Computed values

amorphous SiO2 surface bearing 4.1 OH groups per nm², bis(2,4-dimethylpentadienyl)ruthenium adsorbed on a full inhibitor layer of (dimethylamino)trimethylsilane (bound by SiMe3(NMe2) + H* → SiC3H9* + C2H7N; 2.8 per nm²), less one molecule per cell,, 1.45 nm² supercell by r2SCAN+rVV10 (remark: one patch of a glass that a learned potential made; the slab has a lower form) -> nearest-neighbor distance from the molecule's H to surface Si 2.91 angstrom, height of the precursor Ru atom above the topmost heavy atom of the undisturbed layer 1.7 angstrom, total Bader charge of the adsorbed molecule 0.01 e